{"formula": "Cd₂GeSe₄", "sg": "I4̄2m, #121", "case": "ε_biax = +2.4% in the (001) plane", "xc": "MACE-MPA-0 (machine-learned potential)", "energy relative to the unstrained structure [meV/atom]": 2.251, "average in-plane stress (tensile positive) [GPa]": 0.492}